Calculated properties

| crystal | case | functional | remark | quadrupole coupling C_Q of ¹⁷O [MHz] | field-gradient asymmetry η |
|---|---|---|---|---|---|
| amorphous-phase InGaZnO₄ | O atom (bonded to 2 In and 2 Zn; 2.07 Å from the defect) at interstitial H (charge -1; as a hydroxyl; nearest metals Ga at 2.4 Å, Ga at 2.6 Å, Zn at 2.9 Å, In at 2.9 Å and Zn at 3.0 Å) | r2SCAN meta-GGA | such values missed their lab check; a learned potential made the glass; it may ionize in a larger cell; metals trap two of the electrons, and in HSE06 such forms are almost never as stable as charge +1; includes a lasting rearrangement of the glass | 2.21 | 0.52 |